Calculated properties

| compound | symmetry | system | method | remark | result |
|---|---|---|---|---|---|
| c-indium oxide | - | Ge_In–Zn_In, S = 1/2 center of charge +1 and roughly C1 symmetry, on one In site coordinated by 6 O at 2.18 Å on average and another by 6 O at 2.19 Å on average | DD-PBE0 on HSE06 geometries | a lower, rearranged state exists | net unpaired spin on all germanium atoms combined 0.00 electrons; net unpaired spin on all indium atoms combined -0.02 electrons; net unpaired spin on all oxygen atoms combined 1.02 electrons; net unpaired spin on all zinc atoms combined 0.01 electrons |
| monoclinic ZrO2 | P21/c | Ge on Zr's site next to Hf on Zr's site, charge -1, spin 1/2, about C1 symmetry | PBEsol on HSE06 geometries | this charge is never the stable one | net unpaired spin on all germanium atoms combined 0.43 electrons; net unpaired spin on all hafnium atoms combined 0.00 electrons; net unpaired spin on all oxygen atoms combined 0.49 electrons; net unpaired spin on all zirconium atoms combined 0.08 electrons |
| rutile germanium dioxide | - | N_O–V_O, spin-1/2 center with charge 0 and roughly C_2v symmetry | PBEsol on HSE06 geometries | this charge is never the stable one | net unpaired spin on all germanium atoms combined 0.51 electrons; net unpaired spin on all nitrogen atoms combined 0.07 electrons; net unpaired spin on all oxygen atoms combined 0.42 electrons |
| cubic yttrium oxide | Ia-3 | Ge_Y–V_Y, S = 1/2 center of charge -1 and roughly C1 symmetry, on one Y site coordinated by 6 O at 2.28 Å on average and another by 6 O at 2.28 Å on average | DD-PBE0 on HSE06 geometries | this charge is never the stable one | net unpaired spin on all germanium atoms combined 0.00 electrons; net unpaired spin on all oxygen atoms combined 1.02 electrons; net unpaired spin on all yttrium atoms combined -0.02 electrons |
| zinc-blende SiGe | F-43m | point defect Zn_Si, ordered alloy, charge state -1, S = 1/2, approximately Cs symmetry | r2SCAN on HSE06 geometries | probably depends on the cell's size | net unpaired spin on all germanium atoms combined 0.57 electrons; net unpaired spin on all silicon atoms combined 0.35 electrons; net unpaired spin on all zinc atoms combined 0.08 electrons |